[hybrid DFT (HSE06)] laurionite-type HPbOBr, (100)-oriented surface, 7.3 Å thick: CBM depth below vacuum = 3.3 eV
[SCAN] NaLaO2 in R-3m, (11-20) surface, 5.4 Å film: CBM depth below vacuum = 1.2 eV
[hybrid DFT (HSE06)] ordered In0.4Al0.6P in Imm2, orthorhombic, (100)-oriented surface, 4.0 Å thick: CBM depth below vacuum = 3.6 eV
[DFT-LDA] Ga2AsI in Cm, monoclinic, isolated sheet, 1 ML (remark: doubtful): CBM depth below vacuum = 4.5 eV